DFT results

Ir_Al in cubic ordered AlSb0.75As0.25 (space group P-43m, #215) (an ordered alloy, with the pure elements as reservoirs) was studied in HSE06 (remark: a lower state may be missing; a hybrid suits this metal reservoir poorly; not checked against measurements), where its formation energy with Fermi level in mid gap equals 2.08 eV, its most stable charge with Fermi level in mid gap equals 0.00 e, its formation energy with Fermi level at valence band top (charge +1) equals 1.71 eV and its formation energy with Fermi level at valence band top (charge 0) equals 2.08 eV.
Within rev-vdW-DF2 with HSE06 band edges, Au on Li's site in ferroelectric LiTaO3 (space group R3c) (with the pure elements as reservoirs) (remark: not checked against measurements) is found to have a formation energy with Fermi level in mid gap of 5.85 eV and a most stable charge with Fermi level in mid gap of 0.00 e.
Within r²SCAN+rVV10 with HSE06 band edges, Ag_i in wurtzite CdSe (space group P63mc, #186) (with the pure elements as reservoirs) (remark: a lower state may be missing; not checked against measurements) is found to have a formation energy with Fermi level in mid gap of 0.55 eV and a most stable charge with Fermi level in mid gap of 1 e.
Al_Mg in cubic ordered Mg0.125Zn0.875Se (space group F-43m, #216) (an ordered alloy, with the pure elements as reservoirs) was studied in r²SCAN with HSE06 band edges (remark: not checked against measurements), where its formation energy with Fermi level in mid gap equals 0.60 eV and its most stable charge with Fermi level in mid gap equals 1 e.
Within r²SCAN+rVV10 with HSE06 band edges, Ni_Mo in 2H-MoTe2 (with the pure elements as reservoirs) (remark: not checked against measurements) is found to have a formation energy with Fermi level in mid gap of 2.04 eV and a most stable charge with Fermi level in mid gap of 0.00 e.
Within rev-vdW-DF2 with HSE06 band edges, Cd on Al's site in InAl3P4 (space group P-43m) (an ordered alloy, with the pure elements as reservoirs) (remark: not checked against measurements) is found to have a formation energy with Fermi level in mid gap of 1.58 eV and a most stable charge with Fermi level in mid gap of -1 e.
Mg_i in cubic ordered AlSb0.125As0.875 (space group F-43m, #216) (an ordered alloy, with the pure elements as reservoirs) was studied in HSE06 (remark: a lower state may be missing; not checked against measurements), where its formation energy with Fermi level in mid gap equals 1.10 eV, its most stable charge with Fermi level in mid gap equals 2 e and its formation energy with Fermi level at valence band top (charge +2) equals -0.57 eV.
Interstitial Li in zinc-blende ZnS (space group F-43m) (with the pure elements as reservoirs) was studied in rev-vdW-DF2 with HSE06 band edges (remark: a lower state may be missing; not checked against measurements), where its formation energy with Fermi level in mid gap equals -0.72 eV and its most stable charge with Fermi level in mid gap equals 1 e.
Within r²SCAN with HSE06 band edges, interstitial Mo in Si2CN4 (space group Aea2) (with the pure elements as reservoirs) (remark: a lower state may be missing; not checked against measurements) is found to have a formation energy with Fermi level in mid gap of 2.83 eV and a most stable charge with Fermi level in mid gap of 0.00 e.
Within r²SCAN with HSE06 band edges, Ru_Al in cubic ordered In0.25Al0.75As (space group P-43m, #215) (an ordered alloy, with the pure elements as reservoirs) (remark: not checked against measurements) is found to have a formation energy with Fermi level in mid gap of 2.86 eV and a most stable charge with Fermi level in mid gap of 0.00 e.
Au on Ge's site in alpha-quartz GeO2 (space group P3121) (with the pure elements as reservoirs) was studied in r²SCAN with HSE06 band edges (remark: not checked against measurements), where its formation energy with Fermi level in mid gap equals 8.18 eV and its most stable charge with Fermi level in mid gap equals -1 e.
Within rev-vdW-DF2 with HSE06 band edges, C_Ga in cubic ordered Ga0.25Al0.75P (space group P-43m, #215) (an ordered alloy, with the pure elements as reservoirs) (remark: not checked against measurements) is found to have a formation energy with Fermi level in mid gap of 4.04 eV and a most stable charge with Fermi level in mid gap of 1 e.
Gd_Al in zinc blende AlP (space group F-43m, #216) (with the pure elements as reservoirs) was studied in r²SCAN with HSE06 band edges (remark: the guest's 4f shell is frozen; not checked against measurements), where its formation energy with Fermi level in mid gap equals 0.20 eV and its most stable charge with Fermi level in mid gap equals 0.00 e.
Within r²SCAN+rVV10 with HSE06 band edges, I_Sb in zinc blende GaSb (space group F-43m, #216) (with the pure elements as reservoirs) (remark: an unsure finite-size correction; not checked against measurements) is found to have a formation energy with Fermi level in mid gap of 1.40 eV and a most stable charge with Fermi level in mid gap of 2 e.
Sr_Ti in tetragonal TiBaO3 (space group P4mm, #99) (with the pure elements as reservoirs) was studied in r²SCAN with HSE06 band edges (remark: the perfect host is probably unstable at 0 K; not checked against measurements), where its formation energy with Fermi level in mid gap equals 5.22 eV and its most stable charge with Fermi level in mid gap equals -2 e.
Re_In in tetragonal ordered In0.5Al0.5P (space group P-4m2, #115) (with the pure elements as reservoirs) was studied in r²SCAN with HSE06 band edges (remark: not checked against measurements), where its formation energy with Fermi level in mid gap equals 2.62 eV and its most stable charge with Fermi level in mid gap equals 0.00 e.
Within r²SCAN with HSE06 band edges, Re on Li's site in ferroelectric LiNbO3 (space group R3c) (with the pure elements as reservoirs) (remark: not checked against measurements) is found to have a formation energy with Fermi level in mid gap of 1.19 eV and a most stable charge with Fermi level in mid gap of 4 e.
Te_S in wurtzite CdS (with the pure elements as reservoirs) was studied in HSE06 (remark: not checked against measurements), where its formation energy with Fermi level in mid gap equals 0.78 eV, its most stable charge with Fermi level in mid gap equals 0.00 e and its formation energy with Fermi level at valence band top (charge 0) equals 0.78 eV.
Cl_S in triclinic ordered GeSe0.25S0.75 (space group P-1, #2) (an ordered alloy, on the 2i site with 3 Ge neighbours at a mean 2.44 Å, with the pure elements as reservoirs) was studied in rev-vdW-DF2 with HSE06 band edges (remark: not checked against measurements), where its formation energy with Fermi level in mid gap equals -0.09 eV and its most stable charge with Fermi level in mid gap equals 1 e.
Within HSE06, Ir on Bi's site in rhombohedral Bi2Te3 (space group R-3m) (with the pure elements as reservoirs) (remark: a hybrid suits this metal reservoir poorly; not checked against measurements) is found to have a formation energy with Fermi level in mid gap of 0.36 eV, a most stable charge with Fermi level in mid gap of 0.00 e and a formation energy with Fermi level at valence band top (charge 0) of 0.36 eV.
Be_Hf in ordered Hf0.5Zr0.5O2 (space group P21, #4) (an ordered alloy, with the pure elements as reservoirs) was studied in rev-vdW-DF2 with HSE06 band edges (remark: not checked against measurements), where its formation energy with Fermi level in mid gap equals 5.17 eV and its most stable charge with Fermi level in mid gap equals -2 e.
Within r²SCAN+rVV10 with HSE06 band edges, Ge_Bi in monoclinic BiSbTe3 (space group P2/m, #10) (an ordered alloy, with the pure elements as reservoirs) (remark: an unsure finite-size correction; not checked against measurements) is found to have a formation energy with Fermi level in mid gap of 0.48 eV and a most stable charge with Fermi level in mid gap of -1 e.
N_O in Aurivillius-phase Ta2Bi2SrO9 (space group Cmc21, #36) (on the 8b site with 1 Ta neighbours at a mean 1.89 Å, with the pure elements as reservoirs) was studied in rev-vdW-DF2 with HSE06 band edges (remark: not checked against measurements), where its formation energy with Fermi level in mid gap equals 4.41 eV and its most stable charge with Fermi level in mid gap equals -1 e.
Within rev-vdW-DF2 with HSE06 band edges, N_Te in rhombohedral Bi3SbTe6 (space group R-3m, #166) (an ordered alloy, on the 6c site with 3 Bi neighbours at a mean 3.07 Å, with the pure elements as reservoirs) (remark: a lower state may be missing; not checked against measurements) is found to have a formation energy with Fermi level in mid gap of 2.43 eV and a most stable charge with Fermi level in mid gap of -1 e.